DFT results

Calculations on BAs (F-43m) with O on 3.12% of the As sites (1.1×10²¹ cm⁻³) (periodic array of neutral dopants, at the undoped r2SCAN lattice, site symmetry mm2, no spin-orbit coupling) with HSE06 on r2SCAN geometries (remark: not checked against measurements; another form is close in energy, and other methods may prefer it; the conduction band edge is ill-defined) yield a doping-induced shift of the lowest sublevel of the split Ec (minority spin, ↓) of -0.344 eV, a spectral weight w of the lowest-lying sublevel of the minority-spin conduction-band edge of 28 %, a doping-induced energy shift of the second-lowest CBM sublevel, minority spin of 0.039 eV, a 2nd-lowest Ec sublevel spectral weight (minority spin) of 18 %, a ΔE on doping of the third-lowest level into which the CB edge splits, minority spin of 0.360 eV and a spectral weight of level 3 (third-lowest in energy) of the split conduction band edge, minority spin of 49 %.

With r²SCAN, we obtain for an O atom (bonded to 1 In and 2 Ga; 2.55 Å from the defect) at an O vacancy with one H 2.1 Å away (charge -1; as H on metal; the missing O was bonded to 1 In, 1 Ga and 1 Zn; the metals nearest to the vacant site are Zn at 1.5 Å, Ga at 1.6 Å, In at 2.4 Å, Ga at 3.1 Å and Zn at 3.3 Å) in a-InGaZnO (In:Ga:Zn = 1:3:2) (remark: not checked against measurements; a learned potential made the glass; the structure isn't a minimum in HSE06; metals trap two of the electrons, and in HSE06 such forms are almost never as stable as charge +1; without the cell's charged background, about 0.2 eV higher per unit of positive charge; with the core hole its sign may differ) an O 1s binding energy shift in the initial-state approximation, relative to the O mean in the pristine film of 0.61 eV and an initial-state contribution to the O 1s binding energy shift, referenced to the same atom with no defect present of 0.34 eV.

With HSE06, we obtain for V_As near the interface of Al2O3 with cation-terminated In0.5Ga0.5As(001) (d = 4.9 Å from interface 1 on the In0.5Ga0.5As side, upper In0.5Ga0.5As (001) face with cation termination contacting Al2O3, 2×Ga + 2×In coordination) (remark: one site in one model; one charge is only metastable; includes a wider rearrangement of the stack; this method missed its lab check) a thermodynamic transition level ε(-1/-2) relative to the valence band maximum of amorphous Al2O3 of 3.56 eV and a (-1/-2) charge transition level below the CBM of amorphous Al2O3 of 1.88 eV.

Calculations on the reaction Ir(C2H4)2(acac)(g) + 9/4 CH3OH(g) → Ir(s) + 2 CH2CO(g) + 9/4 CO(g) + 5 CH4(g) (acac: acetylacetonate) with ωB97M-V with measured sublimation enthalpies (remark: this method missed its lab check) yield a reaction enthalpy at 298 K of -0.39 eV.

With r²SCAN, we obtain for a lead-for-cadmium substitution in zincblende CdS a no. of unpaired electrons for defect charge +2 of 0.0, a no. of unpaired electrons for defect charge +1 of 1, a no. of unpaired electrons for defect charge 0 of 0.0 and a local magnetic moment on the Pb atom in charge state +1, within its PAW sphere of 0.11 μB.

With PBEsol on HSE06 geometries, we obtain for a cobalt-for-zirconium substitution in monoclinic ZrO2 (defect charge +2, electron spin 5/2, point symmetry ~C1) (remark: a lower, rearranged state exists; the ground state is unsure; another electronic state than HSE06's) a sum of Co atomic spin populations of 2.25 electrons, a sum of O atomic spin populations of 2.76 electrons and a sum of Zr atomic spin populations of -0.01 electrons.

Calculations on a chromium-for-gallium substitution in ordered Ga0.75Al0.25P [No. 215] (alloy with ordered site occupancies) with DD-RSH-CAM (remark: less sure for a partly filled d or f shell; a charge may not be stable; this method missed its lab check) yield an ε(2−/−) − Ev of 2.37 eV and an Ec − ε(2−/−) of 0.01 eV.

With B2GP-PLYP-D3(BJ)//ωB97X-D3(BJ), we obtain for the gas-phase dissociation Co(EtCp)F → Co(EtCp) + F (remark: not checked against measurements) a bond dissociation energy D_0 of 5.08 eV.